Computed values

Ge7C (Amm2, No. 38) by SevenNet-l3i5 (machine-learned potential) -> lowest optical phonon at the zone centre (negative if imaginary) 49.15 cm⁻¹
WMoS4 (P-6m2, No. 187), (0001) biaxial strain, ε = +2% by PBE+D3(BJ) -> lowest optical phonon at the zone centre (negative if imaginary) 32.14 cm⁻¹
CuAl (P-6m2, No. 187) by PET-OMAD-S (machine-learned potential) -> lowest optical phonon at the zone centre (negative if imaginary) 166.7 cm⁻¹
Zn2SeTe (R3m, No. 160) by Stillinger-Weber (force field) -> lowest optical phonon at the zone centre (negative if imaginary) 76.19 cm⁻¹
CoCu3 (Pm-3m, No. 221) by GGA-PBE -> lowest optical phonon at the zone centre (negative if imaginary) 165.6 cm⁻¹
PbMg5Se6 (P3m1) by MACE-MPA-0 (machine-learned potential) -> lowest optical phonon at the zone centre (negative if imaginary) 10.77 cm⁻¹
CdHgS2 (P3m1, No. 156) by GGA-PBE -> lowest optical phonon at the zone centre (negative if imaginary) 32.85 cm⁻¹
GeSi7 (P-43m, No. 215), +2% strain along [111], no Poisson relaxation by GFN1-xTB (tight binding) -> lowest optical phonon at the zone centre (negative if imaginary) 103.6 cm⁻¹